Computed values

compound & space group & functional & lowest optical phonon at the zone centre (negative if imaginary) [cm⁻¹] \\
\hline
InGaAlSb$_{3}$ & P3m1 & DFT-LDA & 34.59 \\